DFT results

LDA run on LuCd [Pm-3m, cubic], in the LuZn lattice finished: density of states within about 0.2 eV of the Fermi level = 1.096 states/eV per atom, mean Fermi velocity = 3.093 10⁵ m/s